DFT results

* wurtzite AlN(0001) film sandwiched between two Pt(111) electrodes under short-circuit boundary conditions, 8 cation planes thick, fcc Pt strained to fit the film, single domain, with 1/3 F added for each outermost cation at its top interface, polarized away from the top interface, at the interface that the polarization points away from: r2SCAN+rVV10 (remark: not checked against measurements; an interface reacted) areal density of contacts between nitrogen in the film and platinum in the electrode 16.0 per nm², minimum N(film)–Pt(electrode) interatomic distance d_min 1.96 Å, mean interfacial bond length between film N and electrode Pt 2.02 Å, areal density of contacts between aluminum in the film and platinum in the electrode 4.0 per nm², minimum Al(film)–Pt(electrode) interatomic distance d_min 2.96 Å, mean interfacial bond length between film Al and electrode Pt 2.96 Å